Within DFT (r2SCAN), Co3NiS6 in R-3 is found to have a density of states within about 0.2 eV of the Fermi level of 0.503 states/eV per atom.
Nb3Co2NiSi3 in P3m1 was studied in TM, where its volume equals 14.9 Å³ per atom.
Within DFT-PBEsol, LaPd3 in P6_3/mmc is found to have a lowest optical phonon at the zone centre (negative if imaginary) of 57.13 cm⁻¹.
Pb4GeS2Se3 in R-3m was studied in r2SCAN+rVV10, where its energy of formation equals -0.58 eV per atom.
Lu2S2Te in P-3m1 was studied in SOGGA, where its volume equals 24.1 Å³ per atom.
Within WC, AuVS2 in R-3m (5 GPa) is found to have a computed band gap of 0.00 eV.
Within rVV10, C8H6Te2 in P2_1/c is found to have a volume of 13.3 Å³ per atom.
Within hybrid DFT (HSE06), GdNi4In in F-43m (remark: doubtful) is found to have a computed band gap of 0.00 eV.